crystal	space group	theory	remark	result
PaYN2Te	I4mm	DFT-r2SCAN	-	electron density of states mass 3.3 m_e; effective density of conduction states at 300 K 1.5e+20 per cm³; distance to the next conduction band 0.08 eV; hole mass 0.45 m_e; hole density of states mass 2.6 m_e; effective density of valence states at 300 K 1e+20 per cm³
Ga6Fe6La	Immm	DFT-r2SCAN	-	plasma frequency 3.11 eV; rms Fermi velocity 2.91 ×10⁵ m/s; resistivity times mean free path 17.8 ×10⁻¹⁶ Ω m²; lowest plasma frequency 2.74 eV; highest plasma frequency 3.53 eV; resistivity times mean free path along best axis 16.7 ×10⁻¹⁶ Ω m²
PuSm3Rb4S8	R-3m	DFT-HSE06	4f levels left out	calculated band gap 2.37 eV
Ca7Ge3N2	Cmmm	DFT-r2SCAN	-	electrons per atom (filled shells, Ge 4s) 1.7; band centre from the Fermi level (filled shells, Ge 4s) -7.71 eV; electrons per atom (filled shells, Ge 4p) 3.8; band centre from the Fermi level (filled shells, Ge 4p) -1.55 eV; electrons per atom (filled shells, N 2p) 4.9; band centre from the Fermi level (filled shells, N 2p) -2.01 eV
Al6Ni5Co	Cmmm	DFT-r2SCAN	-	field gradient Vzz (Co) 0.71 ×10²¹ V/m²; field gradient's asymmetry (Co) 0.10; quadrupole coupling size (Co) 7.23 MHz; highest NQR line (Co) 1.55 MHz
NpSc2K2Se6	C2/m	r²SCAN+rVV10	-	bulk over shear modulus 1.65; longitudinal sound speed 3.73 km/s; transverse sound speed 2.16 km/s; mean sound speed 2.39 km/s; Debye temperature 232 K; minimum lattice thermal conductivity 0.48 W/(m K)
AgScCl4	C2/m	r²SCAN+rVV10	-	electron mass (along b) 0.67 m_e; electron mass (along a) 28 m_e
BaRhSbF	P4/nmm	DFT-r2SCAN	-	density 6.89 g/cm³